Calculated properties

1. initially bare rutile SnO2(110), after replacing 0.8 O per nm² by 2 Cl each, reaction O(surface) + Cl2(g) → 2 Cl(surface) + 1/2 O2(g), 1.29 nm² cell: r2SCAN+rVV10 (remark: not checked against measurements; sensitive to the slab's thickness) average reaction energy from zero to this coverage -1.76 eV
2. amorphous Ga-Zn oxide (Ga:Zn = 1:1), O atom (bonded to 2 Ga and 1 Zn; 3.48 Å from the defect) at an O vacancy (charge +2; the missing O was bonded to 2 Ga and 2 Zn; nearest metals Ga at 1.8 Å, Ga at 2.4 Å, Zn at 2.5 Å, Zn at 2.8 Å and Zn at 2.8 Å): DFT (r2SCAN) (remark: not checked against measurements; a learned potential made the glass; includes a lasting rearrangement of the glass; without the cell's charged background, about 0.2 eV higher per unit of positive charge; with the core hole its sign may differ) O 1s binding energy shift in the initial-state approximation, relative to the O mean in the pristine film -0.54 eV, initial-state contribution to the O 1s binding energy shift, referenced to the same atom with no defect present -0.14 eV